Calculated properties

Formula	Space group	System	Theory	Remark	Distance between Sb and its 4 nearest P neighbours [angstrom]	Radial force constant k_r between Sb and each of its 4 nearest P neighbours [eV/Å²]
zinc-blende BP	F-43m	Sb on B's site, neutral	HSE	rough, as its electronic state depends on the k-points	2.38	13.1